Task: estimate the PBEsol on rescaled r2SCAN geometries result for a freestanding nanowire (growth direction [100], diameter 0.94 nm) of orthorhombic AlCu3 in Pmmn, No. 59 (with the a axis shorter than b, 24 atoms per repeat, as Al6Cu18) (remark: not checked against measurements).
Answer: excess energy over the bulk crystal (0 K) 0.571 eV/atom and excess energy per nominal surface area (0 K) 1.79 J/m²